formula	symmetry	case	method	remark	result
Al2PSb	Pmm2	-	PBEsol	-	a 4.108 Å; cell parameter along the b axis 12.45 Å; lattice parameter c 5.750 Å
GeSb2Se4	R3m	sheet, 1 layer	r²SCAN+rVV10	doubtful: it includes the strain energy of another functional's geometry	ΔEf -0.19 eV/atom
MgZn₂S₂Se	P3m1	neutral Se-on-S antisite defect (SeS) (next to 3 Mg and 1 Zn), 24-atom cell, from the pure elements	PBE	-	formation energy 0.43 eV
CuPt-ordered Ga₀.₅Al₀.₅As	R3m	(112̄0) surface plane, 8.0 Å film	PBE	doubtful: it includes the strain energy of another functional's geometry	surface formation energy 0.66 J/m²